With r2SCAN, we obtain for Ni6Ge2P (P-6, no. 174) an energy of formation of -0.34 eV per atom. With r²SCAN+rVV10, we obtain for CsMoI4 (R3m, no. 160) a largest atomic moment of 2.18 μB and a magnetisation of 0.00 T. With r²SCAN+U, we obtain for cobalt trifluoride (C2/c, no. 15) a lead of parallel spins with both orders on one structure of -140.0 meV per magnetic atom, a change of the lead of parallel spins for each 1% more volume of -2.91 meV per magnetic atom, an excess volume of parallel spins over the opposed order of -3.34 % and a size of the moments with parallel spins over that in the opposed order of 1.02. Calculations on Pb2(SeO4)F2 (C2/c, no. 15) with r2SCAN yield a volume of 15.2 Å³ per atom. Calculations on Rb2Cu2TiSe4 (P4_2/mcm, no. 132) with PBE yield a calculated band gap of 1.41 eV. Calculations on Li3GaAs2 (Pn-3m, no. 224) with r2SCAN yield a density of 3.73 g/cm³, a cohesive energy of 2.82 eV/atom and a states at Fermi level of 0.20 per eV per atom. Calculations on CoMnTe (F-43m, no. 216) with PBE yield a volume of 16.8 Å³ per atom. With PBE, we obtain for BaCaSi (P4/nmm) an energy of formation of -0.43 eV per atom. Calculations on NOCl2 (P21) with r²SCAN+D4 yield a volume of 22.1 Å³ per atom. Calculations on Li3TcO5 (P-1, no. 2) with r2SCAN yield a volume of 9.4 Å³ per atom. With PBE, we obtain for Mg5Ag9Ga6 (I-4, no. 82) a density of 7.00 g/cm³, an energy above competing phases of 23 meV/atom, a cohesive energy of 2.43 eV/atom and a states at Fermi level of 0.28 per eV per atom. Calculations on FeOI (Pmmn) with r²SCAN+rVV10 yield an energy of formation of -1.03 eV per atom. With r2SCAN, we obtain for Rb2FeVO5 (P21) a volume of 19.1 Å³ per atom. With r²SCAN+rVV10, we obtain for Rb2K7Cl11 (P2/m, no. 10) an energy of formation of -2.04 eV per atom. Calculations on Sc2Mg5Pt5Sn3 (C2, no. 5) with PBE yield a density of 7.91 g/cm³, an energy above competing phases of 72 meV/atom, a cohesive energy of 4.27 eV/atom and a states at Fermi level of 0.55 per eV per atom. With PBE, we obtain for Ba3Ta2O8 (R-3, no. 148) an energy of formation of -2.98 eV per atom. With PBE, we obtain for LaYFe4 (F-43m, no. 216) a volume of 16.8 Å³ per atom. With HSE06, we obtain for famatinite-type Cu3AsSe4 a calculated least direct gap of 0.42 eV, a density of 5.57 g/cm³ and an energy above competing phases of -39 meV/atom. Experimentally, it has a band gap of 0.88 eV (298 K) and a density of 5.61 g/cm³. Calculations on Ga2Cr3O8 (P1) with r²SCAN+U yield a density of 5.54 g/cm³. With HSE06, we obtain for KCuSc2S4 (Cmcm, no. 63) a calculated band gap of 1.63 eV. With HSE06, we obtain for NaGdSiS4 (Pnma, no. 62) a calculated least direct gap of 3.22 eV and a density of 3.28 g/cm³. Calculations on Li2TiN2 (P4_2/nmc, no. 137) with r2SCAN yield an energy of formation of -1.16 eV per atom. Calculations on ThV2O7 (I4/mmm, no. 139) with r2SCAN yield an energy of formation of -2.92 eV per atom. With r2SCAN, we obtain for Cs2ReO2F4 (C2/m, no. 12) (remark: the magnetic order is undecided) a largest atomic moment of 0.43 μB, a magnetisation of 0.07 T and a lead of parallel spins over the best other order of 0.0 meV per magnetic atom. Calculations on KLiNi2O4 (C2/m, no. 12) (double counting: following, kelvin: 600) with PBEsol+DMFT at 600 K, paramagnetic yield a paramagnet's largest lasting local moment along one axis by DMFT of 1.0 μB and a largest instantaneous local moment along one axis by DMFT of 1.35 μB. Calculations on Rb2C2O4 (Pbam) with PBEsol yield a calculated least direct gap of 2.90 eV. Calculations on BaCoTeO6 (P6_322, no. 182) with r²SCAN+U yield a largest atomic moment of 0.96 μB, a magnetisation of 0.00 T and a lead of parallel spins over the best other order of -1 meV per magnetic atom. Calculations on K2NiPdF6 (P4/mmm) with r²SCAN linear response yield a magnon bandwidth by linear response of 358 meV, a Curie-Weiss temperature by linear response of -658 K, a magnon speed by linear response of 73.0 km/s and a mean-field Néel temperature by linear response of 899 K. With r2SCAN, we obtain for LaLu2Y2S5 (I4/mmm, no. 139) a bulk modulus of 99 GPa. With PBE, we obtain for AcPo (Pm-3m, no. 221) a density of 9.99 g/cm³, a cohesive energy of 4.17 eV/atom and a states at Fermi level of 0.87 per eV per atom. With HSE06, we obtain for ZnTi(BO3)2 (R-3, no. 148) a volume of 9.1 Å³ per atom. With r²SCAN+U, we obtain for Ba2OsMoO6 (Fm-3m, no. 225) a shear modulus of 95 GPa and a Young's modulus of 240 GPa.